Simulation summary

Task: estimate the PBE result for ScIn3O6 (space group Pc, monoclinic).
Answer: energy of mixing from In2O3 and Sc2O3 in the Pbcn structure 12.56 meV/atom

Q: What does PBE give for the (001) surface of AuGa (space group Pnma) (12.7 Å film)?
A: The density of states within about 0.2 eV of the Fermi level is 0.341 states/eV per atom.

Q: What does PBEsol give for a (110)-oriented rock-salt AlN surface (15.7 Å film)?
A: The ionization potential is 4.58 eV.
In the lab, AlN (P63mc) shows an ionisation energy of 9.5 eV (air-exposed epitaxial film, unchanged after sputter and anneal, synchrotron ARUPS).

Q: What does r2SCAN give for the point defect P(O) (next to 1 Cd and 3 Zn) in ordered Cd0.5Zn0.5O (space group R3m, rhombohedral) (7.14% P)?
A: The largest spin moment on one atom is 0.266 μB.

Q: What does PBEsol+D3(BJ) give for a (11-20)-oriented ordered Cd0.5Zn0.5Se surface (space group R3m, rhombohedral) (8.3 Å film)?
A: The ionization potential is 5.76 eV.

Task: estimate the PBEsol result for Cs substituting for Rb in Rb2ZnNiCl6 (space group P-3) (1 in 6).
Answer: net spin moment of the cell 6 μB and largest spin moment on one atom 1.417 μB

Q: What does PBEsol give for a (100) film of BaSi (about 8 Å thick, with Ca for the outermost Ba)?
A: The density of states within about 0.2 eV of the Fermi level is 0.654 states/eV per atom.

Q: What does PBE give for the (001) surface of AuIn2Sn2 (space group C2/m) (12.7 Å film)?
A: The mean distance to the nearest neighbour is 2.976 Å, the distance between the film's outermost nuclei is 10.76 Å and the shortest distance between two atoms is 2.910 Å.

Q: What does PBEsol give for PtAuSnGe7 (space group P1, triclinic)?
A: The energy of mixing from PtAuSn8 and PtAuGe8 in the C222 structure is 10.34 meV/atom.

Q: What does LDA give for the (110) surface of AlSb (space group F-43m) (19.5 Å film)?
A: The computed smallest direct gap is 1.166 eV.
In experiments on bulk AlSb (F-43m), the smallest direct gap is 2.22 eV (300 K, optical).

Q: What does PBE0@PBE give for a (010)-oriented ordered Cd0.25Zn0.75O surface (space group Cm, monoclinic) (6.6 Å film)?
A: The ionization potential is 7.78 eV.

Q: What does HSEsol give for the neutral point defect v(Ti) in ordered Hf0.5Ti0.5O2 (space group Pc, monoclinic) (24-atom cell)?
A: The computed widest gap near the Fermi level is 2.103 eV, the computed gap between filled and empty levels is 0.884 eV, the net spin moment of the cell is 4 μB and the largest spin moment on one atom is 0.762 μB.
When Hf0.5Ti0.5O2 (orthorhombic, Pbcn) is measured, the optical gap is 3.42 eV (film, annealed, indirect allowed transition, XPS Hf:Ti 0.38:0.62, optical absorption).